{"formula": "SrLa2Ni", "sg": "R3m, No. 160", "xc": "DFT (r2SCAN)", "imaginary part of the dielectric constant due to interband transitions at 0.5 eV": 60, "imaginary part of the dielectric constant due to interband transitions at 0.75 eV": 44, "imaginary part of the dielectric constant due to interband transitions at 1 eV": 32, "imaginary part of the dielectric constant due to interband transitions at 1.25 eV": 24, "imaginary part of the dielectric constant due to interband transitions at 1.5 eV": 18, "imaginary part of the dielectric constant due to interband transitions at 2 eV": 11}
{"formula": "La2FeCoSi2", "sg": "P-4m2, No. 115", "xc": "DFT (r2SCAN)", "imaginary part of the dielectric constant due to interband transitions at 0.5 eV": 20, "imaginary part of the dielectric constant due to interband transitions at 0.75 eV": 29, "imaginary part of the dielectric constant due to interband transitions at 1 eV": 35, "imaginary part of the dielectric constant due to interband transitions at 1.25 eV": 29, "imaginary part of the dielectric constant due to interband transitions at 1.5 eV": 23, "imaginary part of the dielectric constant due to interband transitions at 2 eV": 14}
{"formula": "Sc6Rh5Sn", "sg": "Immm, No. 71", "xc": "DFT (r2SCAN)", "imaginary part of the dielectric constant due to interband transitions at 3 eV": 9.0, "imaginary part of the dielectric constant due to interband transitions at 5 eV": 11}
{"formula": "BaScPt", "sg": "P4/nmm, No. 129", "xc": "r2SCAN+rVV10", "imaginary part of the dielectric constant due to interband transitions at 3 eV": 4.3, "imaginary part of the dielectric constant due to interband transitions at 5 eV": 7.4}
{"formula": "ZrNiCu4", "sg": "F-43m, No. 216", "xc": "DFT (r2SCAN)", "imaginary part of the dielectric constant due to interband transitions at 0.5 eV": 104, "imaginary part of the dielectric constant due to interband transitions at 0.75 eV": 68, "imaginary part of the dielectric constant due to interband transitions at 1 eV": 41, "imaginary part of the dielectric constant due to interband transitions at 1.25 eV": 13, "imaginary part of the dielectric constant due to interband transitions at 1.5 eV": 20, "imaginary part of the dielectric constant due to interband transitions at 2 eV": 28}
{"formula": "LaPd2Si", "sg": "Pnma, No. 62", "xc": "DFT (r2SCAN)", "imaginary part of the dielectric constant due to interband transitions at 3 eV": 13, "imaginary part of the dielectric constant due to interband transitions at 5 eV": 7.9}
{"formula": "BaIrZn2", "sg": "Cmcm, No. 63", "xc": "DFT (r2SCAN)", "imaginary part of the dielectric constant due to interband transitions at 3 eV": 9.8, "imaginary part of the dielectric constant due to interband transitions at 5 eV": 4.1}
{"formula": "Cu2Ga", "sg": "Pnma, No. 62", "xc": "DFT (r2SCAN)", "imaginary part of the dielectric constant due to interband transitions at 3 eV": 9.7, "imaginary part of the dielectric constant due to interband transitions at 5 eV": 8.1}
{"formula": "Hf3Au4Al2", "sg": "C2/m, No. 12", "xc": "DFT (r2SCAN)", "imaginary part of the dielectric constant due to interband transitions at 0.5 eV": 52, "imaginary part of the dielectric constant due to interband transitions at 0.75 eV": 30, "imaginary part of the dielectric constant due to interband transitions at 1 eV": 23, "imaginary part of the dielectric constant due to interband transitions at 1.25 eV": 21, "imaginary part of the dielectric constant due to interband transitions at 1.5 eV": 20, "imaginary part of the dielectric constant due to interband transitions at 2 eV": 19}
{"formula": "YSc3Au4", "sg": "R-3m", "xc": "DFT (r2SCAN)", "imaginary part of the dielectric constant due to interband transitions at 0.5 eV": 109, "imaginary part of the dielectric constant due to interband transitions at 0.75 eV": 41, "imaginary part of the dielectric constant due to interband transitions at 1 eV": 17, "imaginary part of the dielectric constant due to interband transitions at 1.25 eV": 9.5, "imaginary part of the dielectric constant due to interband transitions at 1.5 eV": 8.2, "imaginary part of the dielectric constant due to interband transitions at 2 eV": 6.7}
{"formula": "Y4InSn3", "sg": "Pmm2", "xc": "DFT (r2SCAN)", "imaginary part of the dielectric constant due to interband transitions at 0.5 eV": 27, "imaginary part of the dielectric constant due to interband transitions at 0.75 eV": 27, "imaginary part of the dielectric constant due to interband transitions at 1 eV": 17, "imaginary part of the dielectric constant due to interband transitions at 1.25 eV": 13, "imaginary part of the dielectric constant due to interband transitions at 1.5 eV": 13, "imaginary part of the dielectric constant due to interband transitions at 2 eV": 15}
{"formula": "Sn3Te2S", "sg": "Immm, No. 71", "xc": "r2SCAN+rVV10", "imaginary part of the dielectric constant due to interband transitions at 0.5 eV": 14, "imaginary part of the dielectric constant due to interband transitions at 0.75 eV": 22, "imaginary part of the dielectric constant due to interband transitions at 1 eV": 37, "imaginary part of the dielectric constant due to interband transitions at 1.25 eV": 45, "imaginary part of the dielectric constant due to interband transitions at 1.5 eV": 50, "imaginary part of the dielectric constant due to interband transitions at 2 eV": 50}
{"formula": "Sc3Ir5B2", "sg": "P4/mbm", "xc": "DFT (r2SCAN)", "imaginary part of the dielectric constant due to interband transitions at 3 eV": 14, "imaginary part of the dielectric constant due to interband transitions at 5 eV": 14}
{"formula": "BaAuZn", "sg": "Immm, No. 71", "xc": "DFT (r2SCAN)", "imaginary part of the dielectric constant due to interband transitions at 3 eV": 3.7, "imaginary part of the dielectric constant due to interband transitions at 5 eV": 5.0}
{"formula": "Ca2Ni3CuSn4", "sg": "P-4m2, No. 115", "xc": "DFT (r2SCAN)", "imaginary part of the dielectric constant due to interband transitions at 3 eV": 8.1, "imaginary part of the dielectric constant due to interband transitions at 5 eV": 6.5}
{"formula": "Pd3Cu3Au2", "sg": "Pmmm, No. 47", "xc": "DFT (r2SCAN)", "imaginary part of the dielectric constant due to interband transitions at 3 eV": 10, "imaginary part of the dielectric constant due to interband transitions at 5 eV": 5.1}
{"formula": "YIn2", "sg": "I41/amd", "xc": "DFT (r2SCAN)", "imaginary part of the dielectric constant due to interband transitions at 3 eV": 11, "imaginary part of the dielectric constant due to interband transitions at 5 eV": 7.8}
{"formula": "Y3Al5", "sg": "Cmcm, No. 63", "xc": "DFT (r2SCAN)", "imaginary part of the dielectric constant due to interband transitions at 3 eV": 13, "imaginary part of the dielectric constant due to interband transitions at 5 eV": 8.8}
{"formula": "Mg6CuIn2", "sg": "P-62m, No. 189", "xc": "DFT (r2SCAN)", "imaginary part of the dielectric constant due to interband transitions at 3 eV": 7.6, "imaginary part of the dielectric constant due to interband transitions at 5 eV": 1.6}
{"formula": "LaNi2Zn4", "sg": "P42/mnm, No. 136", "xc": "DFT (r2SCAN)", "imaginary part of the dielectric constant due to interband transitions at 3 eV": 15, "imaginary part of the dielectric constant due to interband transitions at 5 eV": 7.3}
{"formula": "Zr3NiRhPdAl3", "sg": "P-6, No. 174", "xc": "DFT (r2SCAN)", "imaginary part of the dielectric constant due to interband transitions at 3 eV": 15, "imaginary part of the dielectric constant due to interband transitions at 5 eV": 9.5}
{"formula": "Ti5GaAs2", "sg": "I4/mcm, No. 140", "xc": "DFT (r2SCAN)", "imaginary part of the dielectric constant due to interband transitions at 3 eV": 11, "imaginary part of the dielectric constant due to interband transitions at 5 eV": 8.8}
{"formula": "Mg4RhIrSi2", "sg": "P-6m2, No. 187", "xc": "DFT (r2SCAN)", "imaginary part of the dielectric constant due to interband transitions at 0.5 eV": 4.3, "imaginary part of the dielectric constant due to interband transitions at 0.75 eV": 5.2, "imaginary part of the dielectric constant due to interband transitions at 1 eV": 18, "imaginary part of the dielectric constant due to interband transitions at 1.25 eV": 16, "imaginary part of the dielectric constant due to interband transitions at 1.5 eV": 14, "imaginary part of the dielectric constant due to interband transitions at 2 eV": 12}
{"formula": "Sc5Ru4Cd", "sg": "P4/mmm, No. 123", "xc": "DFT (r2SCAN)", "imaginary part of the dielectric constant due to interband transitions at 0.5 eV": 56, "imaginary part of the dielectric constant due to interband transitions at 0.75 eV": 22, "imaginary part of the dielectric constant due to interband transitions at 1 eV": 11, "imaginary part of the dielectric constant due to interband transitions at 1.25 eV": 6.9, "imaginary part of the dielectric constant due to interband transitions at 1.5 eV": 8.0, "imaginary part of the dielectric constant due to interband transitions at 2 eV": 12}
{"formula": "Ta2NbTe6", "sg": "C2/m, No. 12", "xc": "r2SCAN+rVV10", "imaginary part of the dielectric constant due to interband transitions at 0.5 eV": 34, "imaginary part of the dielectric constant due to interband transitions at 0.75 eV": 19, "imaginary part of the dielectric constant due to interband transitions at 1 eV": 11, "imaginary part of the dielectric constant due to interband transitions at 1.25 eV": 7.9, "imaginary part of the dielectric constant due to interband transitions at 1.5 eV": 8.0, "imaginary part of the dielectric constant due to interband transitions at 2 eV": 12}
{"formula": "LaAu2AlGe", "sg": "P4/nmm", "xc": "DFT (r2SCAN)", "imaginary part of the dielectric constant due to interband transitions at 3 eV": 11, "imaginary part of the dielectric constant due to interband transitions at 5 eV": 8.5}
{"formula": "Pd8Ge2P", "sg": "C2/m", "xc": "DFT (r2SCAN)", "imaginary part of the dielectric constant due to interband transitions at 0.5 eV": 36, "imaginary part of the dielectric constant due to interband transitions at 0.75 eV": 26, "imaginary part of the dielectric constant due to interband transitions at 1 eV": 24, "imaginary part of the dielectric constant due to interband transitions at 1.25 eV": 25, "imaginary part of the dielectric constant due to interband transitions at 1.5 eV": 25, "imaginary part of the dielectric constant due to interband transitions at 2 eV": 20}
{"formula": "PdAu5Zn4", "sg": "P4/mmm", "xc": "DFT (r2SCAN)", "imaginary part of the dielectric constant due to interband transitions at 0.5 eV": 60, "imaginary part of the dielectric constant due to interband transitions at 0.75 eV": 43, "imaginary part of the dielectric constant due to interband transitions at 1 eV": 24, "imaginary part of the dielectric constant due to interband transitions at 1.25 eV": 18, "imaginary part of the dielectric constant due to interband transitions at 1.5 eV": 15, "imaginary part of the dielectric constant due to interband transitions at 2 eV": 10}
{"formula": "Li2InSn", "sg": "Pmmn", "xc": "DFT (r2SCAN)", "imaginary part of the dielectric constant due to interband transitions at 0.5 eV": 45, "imaginary part of the dielectric constant due to interband transitions at 0.75 eV": 55, "imaginary part of the dielectric constant due to interband transitions at 1 eV": 42, "imaginary part of the dielectric constant due to interband transitions at 1.25 eV": 41, "imaginary part of the dielectric constant due to interband transitions at 1.5 eV": 29, "imaginary part of the dielectric constant due to interband transitions at 2 eV": 20}
{"formula": "Zr2AuAl", "sg": "I4/mmm", "xc": "DFT (r2SCAN)", "imaginary part of the dielectric constant due to interband transitions at 3 eV": 14, "imaginary part of the dielectric constant due to interband transitions at 5 eV": 9.2}
{"formula": "Cr3RuN", "sg": "Pm-3m, No. 221", "xc": "DFT (r2SCAN)", "imaginary part of the dielectric constant due to interband transitions at 3 eV": 14, "imaginary part of the dielectric constant due to interband transitions at 5 eV": 8.8}
{"formula": "La2Pt9In", "sg": "Cmmm", "xc": "DFT (r2SCAN)", "imaginary part of the dielectric constant due to interband transitions at 0.5 eV": 72, "imaginary part of the dielectric constant due to interband transitions at 0.75 eV": 57, "imaginary part of the dielectric constant due to interband transitions at 1 eV": 45, "imaginary part of the dielectric constant due to interband transitions at 1.25 eV": 40, "imaginary part of the dielectric constant due to interband transitions at 1.5 eV": 31, "imaginary part of the dielectric constant due to interband transitions at 2 eV": 26}